Computed values

[HSE06] an O vacancy near the interface of amorphous Al2O3 on ZnO(11-20), 3.5 Å into the amorphous Al2O3 from interface 2, at a site bonded to 3 Al (remark: one site in one model; one charge is only metastable; not converged with the cell's size; this method missed its lab check): +1/0 trap level above the ZnO valence band edge = 3.22 eV, (+1/0) charge transition level below the CBM of ZnO = -0.69 eV, +1/0 CTL referenced to the VBM of amorphous Al2O3 = 3.59 eV, (+1/0) charge transition level below the CBM of amorphous Al2O3 = 1.85 eV